{"compound": "Ni3Rh3Pt", "space_group": "No. 148", "method": "DFT-r2SCAN", "states at the Fermi level [per eV per atom]": 1.14}
{"compound": "Zr5Ge2Te2", "space_group": "No. 64", "method": "DFT-r2SCAN", "states at the Fermi level [per eV per atom]": 0.39}
{"compound": "TaAu8", "space_group": "No. 139", "method": "DFT-r2SCAN", "states at the Fermi level [per eV per atom]": 0.39}
{"compound": "Ca2Pd", "space_group": "No. 140", "method": "DFT-r2SCAN", "states at the Fermi level [per eV per atom]": 0.57}
{"compound": "Ba6Ca2RuIr3O18", "space_group": "Cm", "method": "DFT-r2SCAN", "states at the Fermi level [per eV per atom]": 0.22}
{"compound": "V4W4Mo5", "space_group": "No. 12", "method": "DFT-r2SCAN", "states at the Fermi level [per eV per atom]": 0.48}
{"compound": "BaSr2In2", "space_group": "No. 127", "method": "DFT-r2SCAN", "states at the Fermi level [per eV per atom]": 0.58}
{"compound": "FeNi2Pt", "space_group": "P4/mmm", "method": "DFT-r2SCAN", "states at the Fermi level [per eV per atom]": 0.55}
{"compound": "BiNbSe", "space_group": "No. 12", "method": "DFT-r2SCAN", "states at the Fermi level [per eV per atom]": 0.35}
{"compound": "Y12MgNi6", "space_group": "No. 204", "method": "DFT-r2SCAN", "states at the Fermi level [per eV per atom]": 1.20}
{"compound": "SrIr4Bi12", "space_group": "No. 204", "method": "r²SCAN+rVV10", "states at the Fermi level [per eV per atom]": 0.31}
{"compound": "Zr4Ir", "space_group": "No. 87", "method": "DFT-r2SCAN", "states at the Fermi level [per eV per atom]": 1.03}
{"compound": "Sc3Ru2In3", "space_group": "No. 189", "method": "DFT-r2SCAN", "states at the Fermi level [per eV per atom]": 0.72}
{"compound": "Ba3Ir3In", "space_group": "No. 63", "method": "DFT-r2SCAN", "states at the Fermi level [per eV per atom]": 0.53}
{"compound": "Sc2MnB6", "space_group": "No. 55", "method": "DFT-r2SCAN", "states at the Fermi level [per eV per atom]": 0.14}
{"compound": "Zr2MnSi2", "space_group": "C2/m", "method": "DFT-r2SCAN", "states at the Fermi level [per eV per atom]": 0.39}